DFT results

Q: What does transition-state theory on optB88-vdW//r2SCAN+rVV10 give for the reaction Ru(tmm)(CO)3 → Ru(tmm)(CO)2* + CO (Ru(tmm)(CO)3 = tricarbonyl(trimethylenemethane)ruthenium) at a full inhibitor layer of butanethiol (bound by BuSH + OH* → C4H9S* + H2O; 5.2 per nm²), less one molecule per cell, on amorphous InGaZnO4 surface bearing 6.9 OH groups per nm² (1.16 nm² supercell, gas pressure 10 Pa) (remark: not checked against measurements; a higher saddle may lie on the way; no saddle was found; one patch of a glass that a learned potential made; the products lie above the transition state; the slab has a lower form; with estimated vibrations)?
A: The base-10 logarithm of the per-site net rate in s⁻¹ at 150 °C, assuming no competing reactions is -25.9, the base-10 logarithm of the per-site net rate in s⁻¹ at 250 °C, assuming no competing reactions is -21.0 and the base-10 logarithm of the per-site net rate in s⁻¹ at 350 °C, assuming no competing reactions is -17.6.

Task: estimate the r2SCAN result for Si dangling-bond defect of the N_2O≡Si type near the interface of Si4O5N2 on Si(001) (1.9 Å into the amorphous Si4O5N2 from interface 1, total charge 0, reaction: Si-H + NH3 → Si-NH2 + H2) (remark: one path at one site in one model; a route with other bond changes is lower; an end point may not be fully relaxed; more than one step, with one saddle converged; the path dips below its start; not checked against measurements).
Answer: activation barrier in the forward direction 2.43 eV

Task: estimate the r2SCAN result for C on O's site next to interstitial H in α-quartz SiO2 in P3221 (charge 0, C1 symmetry, atom: the defect's H, with 1 C as neighbours).
Answer: Einstein frequency along the stiffest axis (all other atoms fixed) 3067 cm⁻¹, Einstein wavenumber along the intermediate principal axis (all other atoms fixed) 968 cm⁻¹ and Einstein wavenumber along the softest principal axis (all other atoms fixed) 443 cm⁻¹

Q: What does r2SCAN+rVV10 give for CF4 adsorbed on β-Si3N4(0001) with 6.0 F and 6.0 NH per nm² (coverage 0.67 per nm², intact)?
A: The E_def,surf is 0.00 eV, the deformation energy of the adsorbate is 0.00 eV, the adsorbate-surface interaction energy relative to the deformed fragments is -0.28 eV, the ΔEc,nl on adsorption (nonlocal dispersion term) is -0.18 eV, the ΔZPE_ads is 0.01 eV and the largest harmonic wavenumber of the adsorbed species is 1254 cm⁻¹.